First-principles data

r2SCAN run on Mn2FeZnC in P4/mmm finished: stiffness coefficient c11 = 271 GPa, stiffness coefficient c12 = 53.8 GPa, stiffness coefficient c13 = 70.3 GPa, stiffness coefficient c33 = 273 GPa, stiffness coefficient c44 = 62.1 GPa, stiffness coefficient c66 = 58.6 GPa
r2SCAN+U run on Na₃PuO₄(OH)₂ in Fdd2 finished: average volume per atom = 12.5 Å^3/atom
r2SCAN run on AgAu₄ZnAl₂ in R3̄m finished: reflectance at 450 nm = 72 %, reflectance at 550 nm = 69 %, reflectance at 633 nm = 69 %, reflectance at 650 nm = 69 %
r2SCAN shifted to the HSE06 gap run on CdZnO2 in P3m1 finished: ordinary refractive index at 589 nm = 2.36, refractive index along the c axis at 589 nm = 2.48